formula  functional  remark  s.d. of the (+2/0) transition energy level across sites at the valence band maximum (VBM) [eV]  s.d. of the (+2/+1) transition energy level across sites at the valence band maximum (VBM) [eV]  site-to-site spread (1σ) in the +2/0 transition level above Ev for sites at the top of the valence band [eV]  site-to-site spread (1σ) in the +2/+1 transition level above Ev for sites at the top of the valence band [eV]
self-trapped holes (a peroxide at charge +2) in amorphous Ga-Zn oxide (Ga:Zn = 1:5)  HSE06 (relaxed in HSE06)  a learned potential made the glass; not checked against measurements, and a related check on crystals missed  0.20  0.43  0.21  0.44